Computed values

compound; space group; functional; formation energy per atom [eV/atom]
EuPd2Si2; I4/mmm; DFT (LDA); -0.9